DFT results

formula	symmetry	method	electron effective mass m* [m₀]
Li2CaCdCl6	R3	r2SCAN	0.73
sodium zinc orthosilicate (Na2ZnSiO4)	Pc	r2SCAN	0.44